rev-vdW-DF2 predicts that MoCl₅(ads) on O-precovered Mo(110) with an O areal density of 10.7 × 10^14 cm⁻² (slab area 1.12 × 10⁻¹⁴ cm² per cell) (remark: the layer rearranges into a higher form than its reference, and a lower one may exist; it may split as it lands; the layer has a lower arrangement that the search missed) has a shortest bond from adsorbate Mo to surface Mo of 2.88 Å, a shortest bond from adsorbate Cl to surface Mo of 2.46 Å and a longest Mo-Cl bond length within the adsorbate of 2.60 Å.
rev-vdW-DF2 gives MoO₂(NH₂)Br₂* on the Mo/N-terminated β-Mo₂N(001) surface a shortest bond from adsorbate Mo to surface Mo of 2.73 Å, a shortest bond from adsorbate Br to surface Mo of 2.57 Å, a shortest bond from adsorbate N to surface Mo of 2.12 Å, a shortest bond from adsorbate O to surface Mo of 1.93 Å, a longest Mo-Br bond length within the adsorbate of 2.90 Å and a Mo-N bond length within the adsorbate of 2.16 Å.